Simulation summary

rev-vdW-DF2 predicts that the band of the O-H stretch of weakly hydrogen-bonded OH bonded to Si (one mode per cell) at the reacting site after the step O-H* + SiMe2(NMe2)2 → O-SiMe2(NMe2)* + HNMe2 on hydroxylated α-cristobalite SiO2(101) (single silanols, 4.9 OH/nm²) (lateral cell size 1.6 nm²) (remark: the product may have lower forms) has an avg. bond length (stretching bonds) of 0.980 Å.
DD-RSH-CAM gives B_i in 2H-AlN (remark: a lower state may be missing; this method missed its lab check) a (2−/3−) thermodynamic transition level above the valence band edge of 5.97 eV and a (2−/3−) thermodynamic transition level below the conduction band edge of 0.43 eV.
r2SCAN+rVV10 predicts that pseudomorphic niobium on silver (100) (remark: this method missed its lab check on wetting) has a film growth energy per atom for ML 1 with unstrained bulk metal as the reference (negative sign = wetting) of 1.37 eV, a ΔE per atom for adding monolayer 2 from unstrained bulk metal of -0.29 eV, a ΔE per atom for adding monolayer 3 from unstrained bulk metal of 0.28 eV, a difference in surface energy between the 1 ML-covered and clean substrate, film atoms referenced to the bulk metal of 2.64 J/m^2, a per-atom atomization energy of the first adsorbed monolayer, to free atoms and the bare substrate of 5.39 eV and a subsurface burial energy of the first monolayer, per atom (negative if burial is favored) of -0.65 eV.
ωB97M-V with measured sublimation enthalpies predicts that the reaction 1/2 [RuF5]2(g) + 5/4 SiH4(g) → Ru(s) + 5/4 SiF4(g) + 5/2 H2(g) (remark: this method missed its lab check) has a reaction enthalpy at 298 K of -11.55 eV.
ωB97X-D3(BJ) predicts that gaseous PS⁻ (triplet, anion of: phosphorus monosulfide) has a Hirshfeld partial charge on phosphorus of -0.47 e, a Hirshfeld partial charge on sulfur of -0.53 e, a Hirshfeld spin population on the P atom of 1.42 and a Hirshfeld spin population on the S atom of 0.58.
r2SCAN+rVV10 gives a top Al atom (originally bonded to 4 F and 2 O) carrying 1 hfac (the surface has 1 F fewer) on amorphous AlOF model (rebuilt surface geometry, in-plane cell area 1.39 nm²) (remark: a state may be metastable; one site of one small amorphous model) a q_Bader(Al) of 2.62 e, a total Bader charge on the ligands of -0.89 e, an outward atomic displacement of Al of -0.04 Å, a bond length from the Al atom to its nearest bonded surface atom of 1.77 Å and a number of remaining Al–surface bonds of 4.
PBEsol ΔSCF on r2SCAN+rVV10 geometries gives a C atom (in C3H9Si; bonded to 3 H and Si, and to W of the surface; one of 2 alike) of reacted SiMe3Cl (split into C3H9Si (on W) and Cl (on W)) on clean W(110) (adsorption density 0.88 nm⁻²) (remark: not checked against measurements; other products may be lower) a work-function-corrected C 1s BE shift (adsorbate-free surface Φ added) relative to C bonded to 3 H and Si in gas-phase TMSCl of -1.32 eV.
DFT (r2SCAN) gives a Ga atom (neighbours O at 1.83, 1.85 and 1.88 Å; nearest metal Zn at 2.83 Å; 1.68 Å from the defect) with the most spin in its sphere at an O vacancy (charge +1; the missing O was bonded to 1 In, 1 Ga and 1 Zn; nearest metals Ga at 1.7 Å, Zn at 2.0 Å, In at 2.1 Å, In at 3.3 Å and Zn at 3.4 Å) in a-InGaZnO (In:Ga:Zn = 2:1:2) (remark: a learned potential made the glass; the structure isn't a minimum in HSE06; this form is never the stable one in HSE06) a Ns↑ − Ns↓ in the atom's PAW sphere of 0.060 electrons, a p-electron spin moment of the atom within its PAW sphere of 0.083 electrons and a d component of the site-projected spin magnetisation (PAW sphere) of 0.007 electrons.
rev-vdW-DF2//r2SCAN+rVV10 predicts that the reaction O-H* + HfCl4 → O-HfCl3* + HCl at a full inhibitor layer of (dimethylamino)trimethylsilane (bound by SiMe3(NMe2) + H* → SiC3H9* + C2H7N; 2.5 per nm²) on disordered RuO2 layer on Ru(0001), with 3.8 OH per nm² (a model of ruthenium's native oxide) (lateral cell area: 1.57 nm²) (remark: not checked against measurements; its electronic state is in doubt; one patch of a glass that a learned potential made; other bonds change too; the inhibitors move aside, over an unknown barrier) has an energy of the separated products relative to the separated reactants of -0.72 eV.
DFT-PBEsol predicts that interstitial C at the metastable form of the coincidence interface of C54 TiSi2(001) with N-terminated wurtzite AlN(000-1) (solute density one per 0.79 nm², 4:9 coincidence cell, 0.1° rotation, AlN strained by 2.5% and 1.9%, cell setting with a shortest and c longest) (remark: the same calculation in r2SCAN missed its lab check; an idealized interface, with no sites tried inside the AlN; the clean interface may be only metastable; the fracture surfaces are metastable; the conductor would break within itself first; includes a transfer of charge that parted faces wouldn't have) has a Rice-Wang change in cleavage work per impurity atom (negative when embrittling), impurity left on the AlN side of the cleaved interface of -1.90 eV.
PBE0-D3(BJ)/SMD//B3LYP-D4 gives aqueous-phase scission of the tantalum–oxygen bond in TaO(OH)2-OTaO(OH)2 (a molecular model for Ta2O5) by the F⁻ ion (3 extra explicit H2O, [etchant] = 1 M, incoming ligand coordinates to the metal first) (remark: this method missed its lab check; the metal has fewer neighbors than in many solids, so may react far more easily than its film; the metal may hold too few waters; ωB97M-V's barriers on metals are below measured ones; forms with a further bridge, which can be much lower, were left out) a largest free energy barrier at 25 °C measured from the reactants or any preceding minimum of 52.4 kJ mol⁻¹ and a log10 of the Eyring rate constant per bond (s⁻¹) at 25 °C and 1 M etchant of 3.6.
DFT-PBEsol gives (Ca, Si) co-doped layered hexagonal AlN with 12.5% Ca and 12.5% Si on the cation sites, layers held flat (fully relaxed, single Al36Ca6Si6N48 SQS) (remark: not checked against measurements) a cell parameter a of 3.368 Å and a cell parameter c of 4.222 Å.
B2GP-PLYP-D3(BJ)//ωB97X-D3(BJ) predicts that the gas-phase dissociative electron attachment e⁻ + Ge(SiMe3)Cl3 → Ge(SiMe3)Cl2 + Cl⁻ (remark: not checked against measurements) has a thermodynamic threshold (T = 0 K) of 0.39 eV.
optB88-vdW//rev-vdW-DF2 gives TiBr2 on Al-terminated Al3Ti(110) (remark: the same calculation in rev-vdW-DF2 missed its lab check) a reaction energy of formation from solid titanium, gaseous HBr and gaseous H2 of -3.88 eV.
RPBE on rescaled r2SCAN geometries gives Cl bound to a monovacancy in Mo (space group Im-3m) (equilibrated vacancies, P_HCl = P_H2 = 1 bar, provided no compound phase forms) (remark: not checked against measurements) a log10 of the chlorine solubility (atoms per host atom) at 100 °C of -61.2, a log10 of the chlorine solubility (atoms per host atom) at 400 °C of -35.7 and a log10 of the chlorine solubility (atoms per host atom) at 800 °C of -23.8.
DFT (r2SCAN) gives monoclinic (P21/c) HfO2 with Gd on 6.25% of the cation sites and F on 3.12% of the anion sites (stress-free, one quasi-random Hf30Gd2O62F2 cell) (remark: not checked against measurements) an average ion-clamped dielectric constant ε∞ of 4.46.